Simulation summary

[optB88-vdW//rev-vdW-DF2] reaction Me-amd* → CH3CNCH3* + CH3N* on Si-terminated MnP-type RhSi(011) (axes b < a < c), Me-amd: N,N'-dimethylacetamidinate (remark: not checked against measurements): energy change of the surface reaction, each species adsorbed on its own = 0.97 eV
[rev-vdW-DF2//r2SCAN+rVV10] clean Ru(0001), reaction TiCl3* → TiCl2* + Cl* (further dissociation; following TiCl4 → TiCl3* + Cl*; the grafted Ti is bonded to three Ru of the surface), 1.01 nm² slab cell (remark: not checked against measurements): reaction energy (ΔE_rxn) = -0.42 eV, reaction energy to the product, at the best site found = -0.52 eV
[optB88-vdW//rev-vdW-DF2] Mo(NH2)Br_ads → MoBr_ads + NH2_ads on Mo2N(001) (β phase, Mo/N surface termination) (remark: this method puts whole depositions too far uphill; the program warned about an electronic state): energy change of the surface reaction, each species adsorbed on its own = 0.74 eV
[rev-vdW-DF2] the reaction AlH(N(CH3)3)* → AlH* + N(CH3)3* on W(110) (remark: this method puts whole depositions too far uphill): energy change of the surface reaction, each species adsorbed on its own = 0.47 eV
[optB88-vdW//rev-vdW-DF2] reaction cyclo[CCHCHCHCH]* → cyclo[CCCHCHCH]* + H* on Ni/Si-terminated NiSi(111) precovered with 13.0 Si per nm², simulation cell of 1.16 nm² in the surface plane (remark: not checked against measurements): energy change of the surface reaction, each species adsorbed on its own = -0.52 eV
[HSE06-D3(BJ)//r2SCAN+rVV10] amorphous TiO2 with 4.1 OH per nm², reaction OH* + BuSH → SBu* + H2O (BuSH = butanethiol), 1.46 nm² cell (remark: not checked against measurements; one patch of a glass that a learned potential made): ΔE_r for forming the adsorbed products from the non-interacting reactants = -0.89 eV, reaction energy from the separated reactants to the separated products = -0.21 eV, byproduct desorption energy, E_des = 0.68 eV
[RPBE//rev-vdW-DF2] reaction HCl* → Cl* + H* on Si-terminated C54-TiSi2(111) (remark: not checked against measurements): energy change of the surface reaction, each species adsorbed on its own = -0.82 eV
[rev-vdW-DF2] elementary step CH3NCH2* → CH2NCH2* + H* at the Hf/N-terminated (100) surface of HfN (remark: not checked against measurements; the program warned about an electronic state): energy change of the surface reaction, each species adsorbed on its own = 0.33 eV
[rev-vdW-DF2] reaction Cu(CF3C(O)CC(CF3)O)(cod)* → Cu(cod)* + CF3C(O)CC(CF3)O* on Al-terminated θ-CuAl2(001), cod: 1,5-cyclooctadiene (remark: this method puts whole depositions too far uphill): energy change of the surface reaction, each species adsorbed on its own = -0.66 eV
[rev-vdW-DF2] reaction Nb(N(CH3)2)2* + H* → Nb(N(CH3)2)* + HN(CH3)2* on Si-terminated NbSi2(10-12) (remark: this method puts whole depositions too far uphill): energy change of the surface reaction, each species adsorbed on its own = 0.41 eV
[optB88-vdW//rev-vdW-DF2] the reaction CH2CHC* → CHCHC* + H* on Si-terminated hexagonal MoSi2(10-11) (remark: not checked against measurements): energy change of the surface reaction, each species adsorbed on its own = -0.30 eV
[HSE06-D3(BJ)//r2SCAN+rVV10] amorphous HfO2 with 6.7 OH/nm², reaction MoCl5 → MoCl4* + Cl*, lateral cell area: 1.19 nm² (remark: not checked against measurements; one patch of a glass that a learned potential made; other bonds change too): ΔE_r for forming the adsorbed products from the non-interacting reactants = -4.03 eV
[rev-vdW-DF2] elementary step Al(CH3)3Cl* + RuCl(CO)3* → Ru(CH3)Cl(CO)3* + Al(CH3)2Cl* on Al-terminated RuAl(100) (remark: this method puts whole depositions too far uphill; an adsorbate has partly split): energy change of the surface reaction, each species adsorbed on its own = 0.74 eV
[optB88-vdW//r2SCAN+rVV10] clean TiN(100), reaction [C2H6N]* + Mo(PhEt)2 → [C2H6N]Mo(PhEt)* + PhEt (Mo(PhEt)2 = bis(ethylbenzene)molybdenum) at a full inhibitor layer of bis(dimethylamino)dimethylsilane (bound by SiMe2(NMe2)2 → SiC4H12N* + C2H6N*; 1.1 per nm²), less one molecule per cell,, lateral cell area: 1.78 nm² (remark: not checked against measurements; a structure isn't fully relaxed; the separated products may be too high): reaction energy from the separated reactants to the separated products = -0.72 eV
[rev-vdW-DF2] elementary step Ir(cyclo[C(CHCH3)CHCHCHCH])(ads) → Ir(ads) + cyclo[C(CHCH3)CHCHCHCH](ads) on the Ir(111) surface (remark: this method puts whole depositions too far uphill): energy change of the surface reaction, each species adsorbed on its own = -0.03 eV
[rev-vdW-DF2] dissociation of adsorbed CHNH2 into adsorbed CNH2 and H on Cu(111) (remark: not checked against measurements): energy change of the surface reaction, each species adsorbed on its own = 0.13 eV
[optB88-vdW//rev-vdW-DF2] the reaction C2* → 2 C* on Al/Sc-terminated Al3Sc(111) precovered with 13.8 Al per nm², 1.16 nm² cell (remark: not checked against measurements): energy change of the surface reaction, each species adsorbed on its own = -1.10 eV
[RPBE//rev-vdW-DF2] reaction Ta((CH3)3CN)(N(CH3)2)* → Ta((CH3)3CN)* + N(CH3)2* on N-terminated ε-TaN(10-11) (remark: this method puts whole depositions too far uphill): energy change of the surface reaction, each species adsorbed on its own = 0.38 eV
[RPBE//rev-vdW-DF2] dissociation of adsorbed CH3NHC into adsorbed CH3NC and an adsorbed H atom on Ni-terminated δ-Ni2Si(100) (axes b < a < c) (remark: not checked against measurements): energy change of the surface reaction, each species adsorbed on its own = -0.42 eV
[optB88-vdW//rev-vdW-DF2] elementary step RhF5* → RhF4* + F* at the Al/Rh-terminated (110) surface of RhAl (remark: this method puts whole depositions too far uphill): energy change of the surface reaction, each species adsorbed on its own = -1.79 eV
[optB88-vdW//rev-vdW-DF2] CCHCHCHCHC(ads) → 2 CHCHC(ads) on Mo3Si(110) with Si termination (remark: not checked against measurements): energy change of the surface reaction, each species adsorbed on its own = -0.69 eV
[HSE06-D3(BJ)//r2SCAN+rVV10] amorphous SiO2 with 4.1 OH/nm², reaction [C4H9O3P]H* + MoO2Cl2 → [C4H9O3P]MoO2Cl* + HCl at a full inhibitor layer of butylphosphonic acid (bound by BuPO3H2 + OH* → PC4H10O3* + H2O; 3.4 per nm²), less one molecule per cell,, lateral cell area: 1.45 nm² (remark: not checked against measurements; a chelated product may be lower; one patch of a glass that a learned potential made; the slab has a lower form): ΔE_r for forming the adsorbed products from the non-interacting reactants = -0.78 eV, reaction energy from the separated reactants to the separated products = -0.30 eV
[optB88-vdW//r2SCAN+rVV10] wurtzite-phase ZnO(0001) hydroxylated to a coverage of 5.6 bridge-bonded OH per nm², reaction O-H* + SiMe3(NMe2) → O-SiMe3* + HNMe2 (SiMe3(NMe2) = (dimethylamino)trimethylsilane), lateral cell area: 1.08 nm² (remark: not checked against measurements; the polar slab has an unscreened field): ΔE_r for forming the adsorbed products from the non-interacting reactants = -1.56 eV, reaction energy from the separated reactants to the separated products = -0.93 eV, reaction energy including product desorption, relative to the separated reactants, with the surface annealed = -1.01 eV, byproduct desorption energy, E_des = 0.63 eV
[r2SCAN+rVV10] hydroxylated β-Ga2O3(010) with 5.8 terminal and 5.8 bridging OH/nm², reaction O-H* + Hf(NMe2)4 → O-Hf(NMe2)3* + HNMe2 (first ligand exchange), 1.37 nm² slab cell (remark: not checked against measurements): energy of the separated products relative to the separated reactants, at the best site found = -2.43 eV